First-principles data

Crystal, Symmetry, Case, Method, Remark, Result
(131) monoclinic Zr6C5O surface, "C2/m, no. 12", -, "PET-MAD, on structures that it relaxed and DFT didn't", "on (131), with the saddle 0.60 eV below the gas", "barrier to splitting gaseous H2O by a learned potential, which relaxed the structures 0.00 eV"
(05-54) rhombohedral ScCoCa3O6 surface, "R-3c, no. 167", without spin polarization, r2SCAN, -, surface energy 1.61 J/m²
triclinic V2TiO4, "P-1, no. 2", -, r2SCANh, -, volume 10.4 Å³ per atom
hexagonal InLuO3, "P6_3cm, no. 185", -, r2SCAN+rVV10, -, volume 13.4 Å³ per atom
monoclinic Hf2Ce5O12, "C2/m, no. 12", -, r2SCAN, -, density 7.21 g/cm³; energy above competing phases 34 meV/atom; cohesive energy 7.26 eV/atom
orthorhombic InGe2Te3, "Immm, no. 71", -, r2SCAN+rVV10, -, volume 27.4 Å³ per atom
ullmannite-type IrBiSe, -, -, DD-r2SCANH with spin-orbit coupling, -, excess of the least direct gap over the band gap by DD-r2SCANH 0.44 eV
rhombohedral PdFeSr2O6, "R-3, no. 148", -, r2SCAN, -, net moment 0.00 μB per atom
(10-11) 6H-perovskite ZnBa3Sb2O9 surface, -, -, r2SCAN, perhaps lowered by a distortion, surface energy 1.04 J/m²
(120) orthorhombic IrZrHf surface, "Fmmm, no. 69", -, r2SCAN, -, work function 3.77 eV
antiperovskite Sc3InN, Pm-3m, (100) surface, r2SCAN+rVV10, -, surface energy 1.64 J/m²
hexagonal Pb3Zr5S, "P6_3/mcm, no. 193", -, r2SCAN, -, bulk modulus 114 GPa